First-principles data

VPt₃Zn₂ (P4/mmm, no. 123) / BLYP (remark: doubtful: it includes the strain energy of another functional's geometry) / formation energy per atom -0.49 eV per atom
HfZr₃Sb₂P₂ (P3m1, no. 156) / PET-OMAD-S (machine-learned potential) / formation energy per atom -1.19 eV per atom